Calculated properties

1. densified amorphous SiO2, one CH4 molecule, at one cell's bottleneck, in a ring of 7 Si and 7 O atoms, centred 1.84 Å from the nearest atom of the undisturbed glass, closest contact H to O 1.99 Å: PBE0-D3(BJ) on r²SCAN+rVV10 geometries (remark: not checked against measurements; the glass is a bond-switching model) barrier to permeation (highest point of the easiest path through the glass, relative to the free gas) 3.45 eV, barrier to diffusion (highest point of the easiest path through the glass, relative to the lowest site) 3.03 eV